Simulation summary

1. TiB2 (P6/mmm), dissolved Cd, rich limits set by the pure elements or spontaneous vacancies, ignoring other compounds: optB86b-vdW on r²SCAN geometries (remark: not checked against measurements; may not be converged with the cell's size; this route is in doubt) equilibrium activation energy of diffusion as an interstitial, from its most stable site (Ti-rich) 8.81 eV, equilibrium activation energy of diffusion as an interstitial, from its most stable site (B-rich) 11.84 eV
2. MoC (#187), Zn impurity, chemical potentials bounded by the elemental phases or spontaneous vacancy formation, competing compounds not considered: optB86b-vdW on r²SCAN geometries (remark: not checked against measurements) equilibrium activation energy of diffusion as an interstitial, from its most stable site (Mo-rich) 4.36 eV, equilibrium activation energy of diffusion as an interstitial, from its most stable site (C-rich) 4.81 eV